Calculated properties

## NH$_2$/H-terminated Si(100)-(2×1) (one of each per dimer, all NH$_2$ on one side of the row), etch step (*Si)2(*SiH)Si(NH2) + HF(g) → (*Si)(*SiH)SiF(NH2) + *SiH (HF breaking the Si-Si back bond), 1.18 nm² cell
r2SCAN+rVV10 results
remark: not checked against measurements
adsorption energy before reaction (negative if bound): -0.80 eV
reaction energy (from the separated reactants to the product): -0.77 eV
reaction energy (from the separated reactants to the product, at the best site found): -0.95 eV